DFT results

Zr4Rh5Sn4 (P-43m) / DFT (r2SCAN) / ΔE_f -0.83 eV/atom
Cs2CdCoO4 (I-4) / DFT (r2SCAN) / cell volume per atom 19.7 Å³/atom